Computed values

LAK on r2SCAN geometries predicts that a Ga atom (bonded to 4 O at 1.83 to 1.88 Å) (the higher in coupling of 2 such) in In-Ga-O in the amorphous phase (In:Ga at. ratio 1:5) (defect-free, quenched sample 5) (remark: such values missed their lab check; a learned potential made the glass) has a quadrupole coupling C_Q of ⁷¹Ga of -10.9 MHz. HSE06 on r2SCAN geometries predicts that a Ga atom (bonded to 6 O; to 5 O without the defect; 3.85 Å from the defect) at interstitial H (charge -1; as H on metal; nearest metals Ga at 1.6 Å, Zn at 2.1 Å, In at 2.8 Å, Zn at 3.0 Å and Zn at 3.2 Å) in amorphous 1:2:1 indium-gallium-zinc oxide (remark: such values missed their lab check; a learned potential made the glass; usually not the lowest form at this charge) has a quadrupole coupling C_Q of ⁷¹Ga of -12.5 MHz. LAK on r2SCAN geometries gives a Ga atom (bonded to 4 O; 3.37 Å from the defect) at an O vacancy (charge +2; the missing O was bonded to 3 Ga; nearest metals Ga at 2.4 Å, Ga at 2.8 Å, Ga at 2.9 Å, Ga at 3.2 Å and Ga at 3.3 Å) in amorphous 1:4:1 indium-gallium-zinc oxide (remark: such values missed their lab check; a learned potential made the glass; includes a lasting rearrangement of the glass) a quadrupole coupling C_Q of ⁷¹Ga of 21.8 MHz. LAK on r2SCAN geometries predicts that a Ga atom (bonded to 4 O; 3.54 Å from the defect) at an O vacancy holding one H (charge -1; as H on metal; the missing O was bonded to 2 Ga and 1 Zn; nearest metals Ga at 1.9 Å, Zn at 2.1 Å, Ga at 2.6 Å, Zn at 3.0 Å and Zn at 3.1 Å) in Ga-Zn-O in the amorphous phase (Ga:Zn at. ratio 1:1) (remark: such values missed their lab check; a learned potential made the glass; metals trap two of the electrons; the sign means little, as η is near 1) has a quadrupole coupling C_Q of ⁷¹Ga of -12.5 MHz.